Calculated properties

Q: What does HSE06 give for Pb$_{2}$HgSeS$_{2}$ (space group C2/c)?
A: The E$_{f}$ is -0.4 eV atom⁻¹.

Q: What does vdW-DF give for ordered Mg$_{0.75}$Zn$_{0.25}$O (space group I4/mmm)?
A: The volume per atom is 10 Å^3/atom.

Task: estimate the GGA-PBEsol result for SrPb4Se2S3 (space group Immm).
Answer: incompressibility 56 GPa

Q: What does GGA-PBEsol give for Li2HgI4 (space group P-42m)?
A: The E$_{f}$ is -1.0 eV atom⁻¹.